Calculations on LiMgF₃ (space group R3̄, #148) with PBE0 yield a formation energy per atom of -3.42 eV atom⁻¹.